[r²SCAN+rVV10] clean Mo(110), reaction Mo(PhEt)2 → C16H19Mo* + H* (by C-H scission; Mo(PhEt)2 = bis(ethylbenzene)molybdenum) at a full inhibitor layer of butanal (bound by butanal → C4H7O* + ½ H2; 5.9 per nm²), less one molecule per cell,, A = 1.54 nm² per cell: reacting C-H distance at the transition state = 1.71 Å, reacting H-Mo distance at the transition state = 2.07 Å, reacting C-Mo distance at the transition state = 2.42 Å